Calculated properties

At the r²SCAN level, Ru$_{2}$LaSiAs in I4mm shows a Re ε$_{r}$ at 633 nm wavelength of 9.0 and an ε″(633 nm) of 13.
According to r²SCAN, InZr$_{2}$N MAX phase has a Re ε$_{r}$ at 633 nm wavelength of 5.3 and an ε″(633 nm) of 23.
According to r²SCAN+rVV10, La$_{4}$C$_{2}$S in R-3m has a Re ε$_{r}$ at 633 nm wavelength of 7.5 and an ε″(633 nm) of 12.
According to r²SCAN, Ir$_{6}$ScSi$_{4}$ in P-6m2 has a Re ε$_{r}$ at 633 nm wavelength of 6.4 and an ε″(633 nm) of 24.
According to r²SCAN, ZnRu$_{5}$Zr$_{2}$B$_{2}$ in P4/mbm has a Re ε$_{r}$ at 633 nm wavelength of 6.8 and an ε″(633 nm) of 19.
According to r²SCAN, AlMo$_{8}$V$_{2}$ in C2/m has a Re ε$_{r}$ at 633 nm wavelength of -3.1 and an ε″(633 nm) of 33.
According to r²SCAN, HfZrAu2Ge4 in P4mm has a Re ε$_{r}$ at 633 nm wavelength of -3.5 and an ε″(633 nm) of 25.
At the r²SCAN level, Ga$_{4}$AgPd$_{3}$Y$_{2}$ in P-4m2 shows a Re ε$_{r}$ at 633 nm wavelength of -9.0 and an ε″(633 nm) of 9.7.